Calculated properties

crystal	space group	case	method	remark	E_f [eV]
Ti2NbHfO8	C222, no. 21	neutral oxygen monovacancy (next to 1 Hf and 2 Ti), 36-site supercell, all Δμ = 0 relative to the elemental phases	DFT-PBEsol	doubtful	5.77
Pt9CrSc2	P4/mmm, no. 123	neutral platinum on the scandium site, 24-site supercell, all Δμ = 0 relative to the elemental phases	DFT (r2SCAN)	-	4.55
AlCr4W	F-43m, no. 216	neutral helium interstitial defect, 24-site supercell, all Δμ = 0 relative to the elemental phases	AM05	doubtful: it includes the strain energy of another functional's geometry	4.83
Mg3AlB8	P6/mmm	neutral Mg-on-Al antisite, 48-atom cell, from the pure elements	PET-MAD-S 1.6 (machine-learned potential)	-	-0.09
Ca4Sb2S	I-42d, no. 122	neutral calcium monovacancy, 28-site supercell, all Δμ = 0 relative to the elemental phases	MS1	doubtful: it includes the strain energy of another functional's geometry	2.91
CuRhV6	Pm-3, no. 200	neutral vanadium on the copper site, 32-site supercell, all Δμ = 0 relative to the elemental phases	PET-OMat-S (machine-learned potential)	-	-0.67
FeRuTe4	P2/m, no. 10	neutral iron monovacancy, 24-site supercell, all Δμ = 0 relative to the elemental phases	DFT (r2SCAN)	-	1.24
In2Al2NP3	Pmm2	neutral N-on-P antisite (site 1 of 2), 32-atom cell, from the pure elements	DFT (LDA)	doubtful: it includes the strain energy of another functional's geometry	0.08
PtHf4Se6Te4	P3m1, no. 156	neutral selenium monovacancy (site 2 of 6), 45-site supercell, all Δμ = 0 relative to the elemental phases	r2SCAN+SOC	doubtful: it includes the strain energy of another functional's geometry	3.87
InRhIrZr	I-4m2, no. 119	neutral iridium monovacancy, 32-site supercell, all Δμ = 0 relative to the elemental phases	hybrid DFT (HSE06)	doubtful: it includes the strain energy of another functional's geometry	2.27
AlGaHf4N2	P-6m2, no. 187	neutral aluminum monovacancy, 32-site supercell, all Δμ = 0 relative to the elemental phases	MACE-MPA-0 (machine-learned potential)	-	2.26
Zn4Se3Te	Amm2	neutral Zn-on-Te antisite, 32-atom cell, from the pure elements	DFT (r2SCAN)	-	3.95
Ta2VC2Si	I4mm	neutral Ta vacancy (5-fold site), 30-atom cell, from the pure elements	hybrid DFT (HSE06)	doubtful: it includes the strain energy of another functional's geometry	5.20
vacancy-ordered double perovskite Cs2TeBr6	Fm-3m	neutral Cs vacancy, 36-atom cell, from the pure elements	r2SCAN+D4	doubtful: the cell's symmetry or starting geometry may have kept it from a lower structure	5.20
Al2In5As7	P1, no. 1	neutral indium on the arsenic site (site 6 of 7), 28-site supercell, all Δμ = 0 relative to the elemental phases	hybrid DFT (HSE06)	doubtful: it includes the strain energy of another functional's geometry	2.93
hP16-tungsten triboride	P63/mmc, no. 194	neutral boron monovacancy, boron-rich, 48 atoms/cell	AM05	doubtful: it includes the strain energy of another functional's geometry	2.54